Computed values

Crystal, Case, Functional, Remark, Bader charge of the Ga atom [e], Total Bader charge of the ligands [e], Outward displacement of the Ga atom [Å], Length of the Ga atom's shortest bond to the surface [Å], Number of the Ga atom's remaining bonds to the surface
glassy GaF3, "top Ga atom (originally bonded to 5 F) carrying 2 CH3 (the surface has 2 F fewer), surface unit cell of 1.39 nm²", r2SCAN+rVV10, a state may be metastable; one site of one small amorphous model, 1.64, -0.55, 0.35, 1.90, 2